Within PBEsol, a (110) film of CaLaPdAu (about 10 Å thick, with Cu for the outermost Au) is found to have an electronic density of states near the Fermi level (within about 0.2 eV) of 0.802 states/eV per atom.
CoMg₃In [P4/mmm, no. 123] was studied in WC, where its electronic density of states near the Fermi level (within about 0.4 eV) equals 0.534 states/eV per atom.
A sheet of W₂SeTe₃ [Pm, no. 6] (layer count 4) was studied in HSE06+D3(BJ), where its calculated band gap E_g equals 0.00 eV.
Within r²SCAN, Ir substituting for Rh (12-fold site) in Rh3CuGa4 [C2/m] (1 in 12) is found to have a lattice parameter a of 5.712 Å, a lattice parameter b of 5.708 Å, a cell parameter along the c axis of 7.270 Å, a mean dopant-site bond length (CN = 12) of 2.703 Å and a relative variation of the volume per atom of 0.163 %.
Within PBEsol, a neutral vacant O site (site 1 of 2) in Sr₂AlNbO₆ [I4/m, no. 87] (relative to the pure elements, supercell of 40 atoms) is found to have an E_form of 6.48 eV.
N substituting for O (6-fold site) in A-type Y₂O₃ (1 out of 18) was studied in r²SCAN, where its lattice parameter a equals 3.664 Å, its cell parameter along the c axis equals 5.850 Å, its mean dopant-site bond length (CN = 6) equals 2.595 Å and its relative variation of the volume per atom equals 0.540 %.
The (101̄0) surface plane of Ba₂CuZn [P6₃/mmc, no. 194] (film thickness 3.9 Å) was studied in r²SCAN, where its electron work function equals 2.71 eV.
The (11-20) surface of V4ZnC2S [P-6m2] (7.5 Å film) was studied in LDA, where its electron work function equals 4.41 eV.
The (112̄0) surface plane of Hf₃TiBi₂P₂ [P3m1, no. 156] (film thickness 9.4 Å) was studied in LDA, where its electron work function equals 4.21 eV.
Within r2SCAN+D3(BJ), a sheet of LaHBr2 [P63/mmc] (3 layers) is found to have a cleavage energy of 0.22 J m⁻².
Within PBEsol, Sr₃InO [Pm3̄m, no. 221] is found to have an electronic density of states near the Fermi level (within about 0.4 eV) of 0.666 states/eV per atom.
Pt substituting for Pd (next to 8 Pd and 4 Sn) in Pd₂AgSn [P4/mmm, no. 123] (1 out of 16) was studied in PBEsol, where its electronic density of states near the Fermi level (within about 0.4 eV) equals 0.479 states/eV per atom.
Within r²SCAN, the (0 1 0) surface plane of Mg₂Zn₂Se₃Te [Cm, no. 8] (film thickness 10.4 Å) is found to have an E_vac − E_CBM of 3.32 eV.
Pt substituting for Fe (site 1 of 3) in Fe₇Co [I4/mmm, no. 139] (1 out of 28) was studied in PBEsol, where its ΔE_sub equals -0.08 eV.
Ta₄Pt₄Si₃Ge [Pm, no. 6] was studied in HSE06, where its calculated band gap E_g equals 0.00 eV.
Within PBEsol, Ta₂CoAl₃ [R3̄m, no. 166] is found to have an electronic density of states near the Fermi level (within about 0.4 eV) of 0.750 states/eV per atom.